DFT results

We ran r²SCAN on OsAs2Se [P1] (temperature: 300, doping: 20) and found that its n-type Fermi surface complexity factor Nv*K* at 10²⁰ cm⁻³ and 300 K is 0.8, its n-type PF_best/PF_worst at room temperature and the optimal doping for the best axis is 3.4, its p-type Nv*K* at room temperature and a carrier density of 10²⁰ cm⁻³ is 1.3 and its ratio of the maximum p-type power factor along the best axis to the worst-axis power factor at the same carrier concentration and 300 K is 1.6.

When CsLiAl4Sb2Te4 [I-4m2] (temperature: 300, doping: 20) is calculated with r²SCAN, the n-type Fermi surface complexity factor Nv*K* at 10²⁰ cm⁻³ and 300 K is 1.1, the n-type PF_best/PF_worst at room temperature and the optimal doping for the best axis is 17.8, the p-type Nv*K* at room temperature and a carrier density of 10²⁰ cm⁻³ is 1.8 and the ratio of the maximum p-type power factor along the best axis to the worst-axis power factor at the same carrier concentration and 300 K is 1000.